DFT results

Sr2Au4Ga3Ge in C222, indium on the gallium site (4-fold site), on 1 of 9 sublattice sites by DFT-LDA => density of states within about 0.4 eV of the Fermi level 0.417 states/eV per atom
Sn4Ge5Si7 in P3m1, neutral vacant germanium site (site 5 of 5), simulation box of 48 atoms by r2SCAN+rVV10 (remark: doubtful: the moment doesn't fit the electron count, so bands are partly filled on this k-mesh) => net spin moment of the cell 0.889 μB, largest spin moment on one atom 0.193 μB